{"compound": "Cu3Au-type Pt3Ge", "method": "vdW-DF-cx", "lowest Γ-point phonon frequency excluding acoustic modes (imaginary reported as negative) [cm^-1]": 67.87}